Simulation summary

With scalar-relativistic r2SCAN, we obtain for an isolated neutral K–Ag atom pair (head-on impact, CM-frame energies, lowest electronic state obtained) (remark: not checked against measurements) a r_min at 1 eV of 2.024 Å, a r_min at 3 eV of 1.860 Å, a r_min at 10 eV of 1.604 Å, a r_min at 30 eV of 1.343 Å, a r_min at 100 eV of 1.051 Å and a r_min at 300 eV of 0.813 Å. Calculations on an isolated neutral V–Zr atom pair (head-on impact, CM-frame energies, lowest electronic state obtained) with scalar-relativistic MP2 (remark: not checked against measurements) yield a r_min at 100 eV of 1.009 Å, a r_min at 1000 eV of 0.577 Å and a r_min at 3000 eV of 0.3976 Å.